DFT results

calcium indium oxide (space group P21/m) by r2SCAN → hole effective mass mh* harmonically averaged over directions 1.850 m0
Nb3Pt2 (space group I4/mmm) by PET-OMat-S (machine-learned potential) → C44 80.42 GPa, polycrystalline Poisson's ratio ν (Hill average) 0.364, polycrystalline longitudinal sound velocity 4.714 km s⁻¹, transverse elastic wave velocity in the polycrystal 2.179 km s⁻¹, Debye temperature ΘD from the average sound velocity 284.5 K
AlBP2 (space group Cm) by r2SCAN → mean atomic volume 15.8 Å^3/atom
intermetallic Ba2Al (space group I4/mmm) by r2SCAN → mean atomic volume 45.7 Å^3/atom